Computed values

Q: What does r²SCAN give for ZnO in F-43m?
A: The lattice thermal conductivity along the most conductive direction at 300 K (BTE, r2SCAN) is 53.18 W/mK and the lattice thermal conductivity enhancement on isotopic purification at 300 K (r2SCAN) is 12.4 %.

Task: estimate the r²SCAN result for cubic antiperovskite Na3OI.
Answer: G 24 GPa and Young's modulus E 58 GPa

Q: What does r²SCAN give for Tb4Zn3Al in Pmmm?
A: The photon-energy span of the hyperbolic band is 0.00 eV, the chroma is 0.0, the lightness in CIE L*a*b* colour space is 78, the CIELAB red–green component is 0.00, the b* is 0.0 and the lowest plasma energy E_p over electric-field directions is 3.30 eV.

Task: estimate the r²SCAN result for AlB in R3m.
Answer: total magnetic moment per atom 0.00 μB per atom